{"formula": "HgBe3S2Se2", "sg": "Pmm2", "case": "-1.6% biaxial strain in the (001) plane", "xc": "DFT-r2SCAN", "lattice parameter along the a axis [Å]": 3.588, "b [Å]": 3.622, "lattice parameter c [Å]": 11.06, "ρ [g/cm^3]": 5.197, "avg. NN distance r_NN [Å]": 2.207, "shortest Se–neighbor distance in the first coordination shell [Å]": 2.209}
{"formula": "LiRh2NiC", "sg": "P4/mmm", "xc": "DFT-HSE06", "electronic DOS in a window of about ±0.2 eV centered on the Fermi energy [states/eV per atom]": 0.620}
{"formula": "LiScSSe", "sg": "Cc", "xc": "PET-OMat-S (machine-learned potential)", "cell volume per atom [A^3/atom]": 25.0}
{"formula": "HgIn2PbBr4", "sg": "C2/m", "xc": "PET-OMat-S (machine-learned potential)", "remark": "without LO-TO splitting", "ω_max(Γ) [cm-1]": 118}
{"formula": "Sc3Pd2Ga", "sg": "P4/mmm", "xc": "PET-OMat-S (machine-learned potential)", "shear modulus (VRH average) [GPa]": 37.00, "Young's modulus E in the Hill approximation [GPa]": 98.61, "second-order elastic constant C11 [GPa]": 140.3, "second-order elastic constant C12 [GPa]": 80.66, "second-order elastic constant C13 [GPa]": 83.65, "second-order elastic constant C33 [GPa]": 112.7}
{"formula": "YLu2TaO7", "sg": "Cmcm", "xc": "DFT-r2SCAN", "lattice parameter along the a axis [Å]": 7.335, "b [Å]": 10.34, "lattice parameter c [Å]": 7.399, "ρ [g/cm^3]": 8.659, "avg. NN distance r_NN [Å]": 2.072, "Y–neighbour distance averaged over the 8 closest atoms [Å]": 2.455}
{"formula": "Cd2HgS2Te", "sg": "P3m1", "xc": "DFT-PBEsol", "lattice parameter along the a axis [Å]": 4.287, "lattice parameter c [Å]": 10.53, "ρ [g/cm^3]": 6.115, "avg. NN distance r_NN [Å]": 2.570}
{"formula": "Ta4RhAu3", "sg": "I4/mmm", "xc": "SevenNet-0 (machine-learned potential)", "remark": "doubtful: it relaxed to a cell whose proportions differ from the given one's by over 8%", "lowest Γ-point phonon frequency excluding acoustic modes (imaginary reported as negative) [cm-1]": 11.91}